r2SCAN+D3(BJ) run on AuGaF4 (Cmmm) (remark: doubtful) finished: hole mass (harmonic mean over directions) = 1.843 m_e
PBE run on SrPbTiSnO6 (P4mm) (remark: doubtful) finished: hole mass (harmonic mean over directions) = 1.408 m_e
PBEsol run on Lu2CH2 (I-4m2) finished: mean electron effective mass = 1.62 electron masses
r2SCAN run on WPtPd (Imm2) finished: density of states within about 0.2 eV of the Fermi level = 0.523 states/eV per atom, mean Fermi velocity = 5.405 10⁵ m/s